{"formula": "GaN", "case": "defect pair of a Ga vacancy and a Zn atom occupying a Ga lattice site, charge -1, spin 3/2, about C1 symmetry, nucleus: Ga with 4 N at 1.90 to 1.97 Å, 1.9 Å from the atom with the most spin", "xc": "PBEsol on HSE06 geometries", "CQ(⁶⁹Ga) [MHz]": 13.8, "spin-up minus spin-down electron count in the atom's Voronoi cell [electrons]": 0.001}
{"formula": "β-Ga2O3", "sg": "C2/m", "case": "Ag atom occupying a Ga lattice site, charge +1, spin 1/2, on the Ga site with 6 O at a mean 2.00 Å, about C1 symmetry, nucleus: Ga with 6 O at 1.93 to 2.04 Å, 4.97 Å from the atom with the most spin", "xc": "HSE06", "CQ(⁶⁹Ga) [MHz]": 11.1, "quadrupole asymmetry parameter": 0.09, "spin-up minus spin-down electron count in the atom's Voronoi cell [electrons]": -0.001, "s-projected spin magnetization within the atom's PAW sphere [electrons]": -0.001, "p-orbital spin population in the atom's PAW sphere [electrons]": -0.001}